Simulation summary

A neutral Sc monovacancy in ordered Sc0.25Ga0.25Al0.5N (space group Cmmm) (32-site supercell, all Δμ = 0 relative to the elemental phases) was studied in DFT-r2SCAN, where its formation energy equals 8.60 eV.
Neutral Sc on the Sn site in YScSn (space group P4/nmm) (24-site supercell, all Δμ = 0 relative to the elemental phases) was studied in BLYP (remark: doubtful: it includes the strain energy of another functional's geometry), where its formation energy equals 2.77 eV.